With OFR2, we obtain for a neutral mercury vacancy (V$_{\mathrm{Hg}}$) (site 1 of 4) in Hg$_2$ZnSTe$_2$ [Cm, No. 8] (36-site supercell, all Δμ = 0 relative to the elemental phases) (remark: doubtful: it includes the strain energy of another functional's geometry) a defect formation energy of 0.80 eV.